Simulation summary

Compound; Symmetry; System; Functional; Remark; Isotropic ¹¹B hyperfine coupling constant [MHz]; ¹¹B anisotropic hyperfine constant b (A∥ = a + 2b) [MHz]
cubic BN; F-43m; S_N–V_B center, charge +1, spin 1/2, about Cs symmetry, nucleus: B with 3 N at 1.53 to 1.55 Å and 1 S at 1.88 Å, 3.1 Å from the atom with the most spin, mean of 2 alike; r2SCAN on HSE06 geometries; "may be spin-contaminated; in a test radical the isotropic part was over 25% off the all-electron value"; 15.0; 4.52